DFT results

At the harmonic transition-state theory on optB88-vdW//rev-vdW-DF2 level, the MoI2(a) + H(a) → MoI(a) + HI(a) step on a β-Mo2N(001) slab with both Mo and N in the terminating layer (remark: the same calculation in rev-vdW-DF2 missed its lab check on barriers; the program warned about an electronic state; probably too high; only an estimate, as no saddle converged) shows a common logarithm of the rate constant of the forward reaction in s⁻¹ per site, at 200 °C and unit coverages of -9.9, a common logarithm of the rate constant of the forward reaction in s⁻¹ per site, at 300 °C and unit coverages of -5.7 and a common logarithm of the rate constant of the forward reaction in s⁻¹ per site, at 400 °C and unit coverages of -2.7.

At the PBEsol + Boltzmann transport with a constant mean free path level, ScNiGe (#62) (r2SCAN-relaxed structure, b < a < c) (remark: not checked against measurements) shows an orbital contribution to the transverse MR ratio (3-axis avg., B·λ = 100 T·nm) of 1.8 %, an orbital contribution to the transverse MR ratio (3-axis avg., B·λ = 1000 T·nm) of 38 %, a three-axis-averaged longitudinal orbital magnetoresistance at Bλ = 100 T·nm of 1.0 % and a three-axis-averaged longitudinal orbital magnetoresistance at Bλ = 1000 T·nm of 20 %.

At the r2SCAN ΔSCF level, an O atom (bonded to 1 Ti at 1.85 Å and 2 Zr at 2.11 to 2.29 Å; 1.1 Å from the defect's centre; 2.0 Å into the monoclinic ZrO2(010) from the electrode's outer plane) at an O vacancy (2.0 Å into the monoclinic ZrO2(010) from the electrode's outer plane) in a stack of metal-insulator-metal stack of monoclinic (010) ZrO2 with (001) TiN electrodes and an additional oxygen dose of 5.5 × 10¹⁴ atoms/cm² (remark: atoms' shifts narrowly missed their lab check; one small model of the interface; includes a wider rearrangement of the stack; atoms move off their sites; the defect has rebonded away from its first site) shows an O 1s BE shift vs. the same atom without the defect of 0.23 eV.

At the PBEsol + defect scattering theory level, Br on Ta's site in Ta (Im-3m) shows a residual resistivity per atomic percent in the dilute limit of 6.98 μΩ cm per at.%.

According to r2SCAN+rVV10, the reaction N-SiH2I* + H → N-SiH2* + HI (ligand's removal by a hydrogen atom; following N-H* + SiH2I2 → N-SiH2I* + HI; the grafted Si is bonded to one NH of the surface) on β-Si3N4(0001) surface with 6.0 NH2/nm² and 6.0 NH/nm² (1.50 nm² supercell) (remark: the saddle may be that of another motion) has a ZPE contribution to E_a (from the adsorbed state) of 0.05 eV and a ZPE correction to the TS energy (relative to separated reactants) of 0.09 eV.

At the B2GP-PLYP-D3(BJ)//ωB97X-D3(BJ) level, gaseous BeCl (name: beryllium monochloride) (remark: not checked against measurements) shows a vertical IP of 8.79 eV, a first adiabatic ionization energy of 8.70 eV, a vertical EA of 0.95 eV, an EA_ad of 1.04 eV and a first VDE of the corresponding monoanion of 1.17 eV.

According to HSE06 + Boltzmann transport with a constant mean free path, antifluorite Rh2As (r2SCAN-optimized geometry) (remark: not checked against measurements) has an orbital contribution to the transverse MR ratio (3-axis avg., B·λ = 100 T·nm) of 0.28 %, an orbital contribution to the transverse MR ratio (3-axis avg., B·λ = 1000 T·nm) of 13 %, a three-axis-averaged longitudinal orbital magnetoresistance at Bλ = 100 T·nm of 0.078 % and a three-axis-averaged longitudinal orbital magnetoresistance at Bλ = 1000 T·nm of 1.9 %.

According to HSE06-D3(BJ)//r2SCAN+rVV10, the reaction O-H* + Ru(dmpd)2 → O-Ru(dmpd)* + Hdmpd (Ru(dmpd)2 = bis(2,4-dimethylpentadienyl)ruthenium) at a full inhibitor layer of bis(dimethylamino)dimethylsilane (bound by SiMe2(NMe2)2 + H* → SiC4H12N* + C2H7N; 2.1 per nm²) on amorphous SiO2 with 4.1 OH/nm² (1.45 nm² supercell) (remark: not checked against measurements; from a constrained structure, not a true saddle; one patch of a glass that a learned potential made; the slab has a lower form) has an apparent activation energy relative to the separated reactants of 1.11 eV, an E_TS − E_IS, with the adsorbed state as initial state (IS) of 2.03 eV and an inhibitor-induced shift in transition-state energy (inhibited minus uninhibited surface, each at its best site) of 0.93 eV.

According to PBE0-D3(BJ)/SMD//B3LYP-D4 with no outer waters, the aqueous equilibrium [Cu(H2O)6]²⁺ + SO3²⁻ ⇌ [Cu(SO3)(H2O)3] + 3 H2O (ligand, in any protonation state: sulfite) (remark: the same calculation in ωB97M-V/SMD missed its lab check; the method's mean absolute error on like measurements is 8.8 log units) has a log10 of the stability constant at 25 °C of 22.0.

At the harmonic transition-state theory on optB88-vdW//rev-vdW-DF2 level, the reaction Ru(Me-amd)2(CO)2* + O* → Ru(Me-amd)(CO)2* + CH3NC(CH3)(O)NCH3* on Ru(10-15) (Me-amd: N,N'-dimethylacetamidinate) (remark: the same calculation in rev-vdW-DF2 missed its lab check on barriers; a much lower path may exist; only an estimate, as no saddle converged; further bonds break past the saddle) shows a common logarithm of the rate constant of the forward reaction in s⁻¹ per site, at 200 °C and unit coverages of -12.2, a common logarithm of the rate constant of the forward reaction in s⁻¹ per site, at 300 °C and unit coverages of -7.5, a common logarithm of the rate constant of the forward reaction in s⁻¹ per site, at 400 °C and unit coverages of -4.3 and a log10(k_rev/s⁻¹) at 300 °C, per site at unit coverages of -9.2.

At the harmonic transition-state theory on r2SCAN+rVV10//rev-vdW-DF2 level, the reaction Rh(CH2CHCHCH2)(Cp)* + O* → Rh(CH2CHCCH2)(Cp)* + OH* on Rh(111) (remark: the same calculation in rev-vdW-DF2 missed its lab check on barriers; the slab's lower magnetic state isn't used) shows a common logarithm of the rate constant of the forward reaction in s⁻¹ per site, at 200 °C and unit coverages of -4.0, a common logarithm of the rate constant of the forward reaction in s⁻¹ per site, at 300 °C and unit coverages of -1.2, a common logarithm of the rate constant of the forward reaction in s⁻¹ per site, at 400 °C and unit coverages of 0.9 and a log10(k_rev/s⁻¹) at 300 °C, per site at unit coverages of -4.6.

According to LAK + Boltzmann transport with a constant mean free path, CuAl2-type Zr2Rh (r2SCAN-optimized geometry) (remark: not checked against measurements; the lattice has imaginary phonons at 295 K in one or more functionals) has an orbital contribution to the transverse MR ratio (3-axis avg., B·λ = 100 T·nm) of 2.0 %, an orbital contribution to the transverse MR ratio (3-axis avg., B·λ = 1000 T·nm) of 54 %, a three-axis-averaged longitudinal orbital magnetoresistance at Bλ = 100 T·nm of 0.94 % and a three-axis-averaged longitudinal orbital magnetoresistance at Bλ = 1000 T·nm of 19 %.

According to LAK on r2SCAN geometries, an In atom (bonded to 5 O; 2.71 Å from the defect) at interstitial H (charge +1; as a hydroxyl; nearest metals Zn at 2.3 Å, In at 2.7 Å, Zn at 2.7 Å, Zn at 2.8 Å and In at 2.8 Å) in amorphous indium-zinc oxide (1:3 In:Zn) (remark: such values missed their lab check, which had only other elements; a learned potential made the glass) has a nuclear quadrupole interaction constant C_Q(¹¹⁵In) of 234 MHz.

According to LAK on r2SCAN geometries, a Ga atom (bonded to 4 O and 1 H; to 4 O without the defect; 2.13 Å from the defect) at interstitial H (charge -1; as H on metal; nearest metals Ga at 1.6 Å, Ga at 2.1 Å, Ga at 2.9 Å, Zn at 3.1 Å and Zn at 3.2 Å) in amorphous gallium-zinc oxide (2:1 Ga:Zn) (remark: such values missed their lab check; a learned potential made the glass; usually not the lowest form at this charge; includes a lasting rearrangement of the glass) has a ⁷¹Ga NMR quadrupolar coupling parameter C_Q of -24.9 MHz.

At the ωB97X-D3(BJ) level, gaseous Al(allyl)⁺ (doublet, rearranged, cation of: (allyl)aluminium) shows a Hirshfeld charge q(Al) of 0.67 e and an Al Hirshfeld spin population of 0.26.

At the r2SCAN on r2SCAN+rVV10 geometries level, one CO2 molecule in amorphous Si40O40N18C10H14 cell representing SiOCN with 11 at.% H (at one cell's bottleneck, in a ring of 8 Si, 1 C, 1 N and 6 O atoms, centred 1.93 Å from the nearest atom of the undisturbed glass, closest contact O to O 2.40 Å) (remark: not checked against measurements; the glass is a bond-switching model; for the intact gas, which may also react with the glass) shows a permeation activation energy E_P (maximum along the most favorable pathway through the glass, measured from the free gas) of 2.07 eV and a bottleneck energy of the easiest diffusion path through the glass, relative to the most stable site of 2.30 eV.